Simulation summary

Fe2CoNiB4 (Pm, No. 6); DFT (PBEsol); net spin moment: 0.14 Bohr magnetons per atom
iron oxychloride (P2/c, No. 13); DFT-LDA; net spin moment: 0.00 Bohr magnetons per atom
BaSrCr2O6 (P63/mmc, No. 194); r2SCAN meta-GGA; net spin moment: 0.00 Bohr magnetons per atom
FeCoB2 (P21/m); DFT (PBEsol); net spin moment: 0.27 Bohr magnetons per atom
VPtSe4 (P-3m1); r2SCAN+rVV10; net spin moment: 0.20 Bohr magnetons per atom
Sr3Mn2O8 (R-3m, No. 166); DFT (PBEsol); net spin moment: 0.31 Bohr magnetons per atom
Sr2FeTaO6 (P4/mmm, No. 123); HSE06 hybrid DFT; net spin moment: 0.50 Bohr magnetons per atom
TiFe2Co2Ni7 (P-4m2, No. 115), with the lattice vectors of MnFe2Co2Ni7; vdW-DF-cx; net spin moment: 0.89 Bohr magnetons per atom